First-principles data

With ωB97X-D3(BJ), we obtain for gaseous BaH⁺ (singlet, cation of: barium monohydride) a barium–hydrogen distance of 2.116 angstrom.